DFT (r2SCAN) predicts that an O vacancy in a stack of amorphous HfO2 between TiN(001) electrodes (4.3 Å from the electrode's outer plane at interface 1, in the amorphous HfO2, at a site bonded to 2 Hf, 8.6×10¹³ per cm²) (remark: one site in one model; only metastable here; only its sign was checked against measurements) has a change in the barrier to electrons at the gate electrode (positive when the effective work function goes up) of -0.07 eV.